Simulation summary

We ran r²SCAN on Sr3V2MoO9 (space group P4/mmm, tetragonal) and found that its bulk modulus is 189 GPa.